DFT results

We ran r2SCAN+rVV10 on Ba4FeNiO8 (Pc) (remark: doubtful: it includes the strain energy of another functional's geometry) and found that its formation energy is -2.3 eV/atom.
When LiNaTa2O6 (P4/mmm) is calculated with DFT (PBE), the volume is 13 Å³/atom.
When Mg2CdZnO4 (P4/mmm) (under biaxial strain of -1% in the (100) plane) is calculated with WC, the volume is 11 Å³/atom.
When TaW2MoS8 (P3m1) (+3% strain along the [1-100] axis, no transverse cell relaxation) is calculated with DFT-LDA, the density of states within about 0.4 eV of the Fermi level is 0.168 states/eV per atom.